First-principles data

zinc-blende ZnS, magnesium interstitial defect by HSE06 hybrid DFT (remark: this charge state isn't settled) => distance from the Mg atom to its nearest neighbour, S (charge +2) 2.35 Å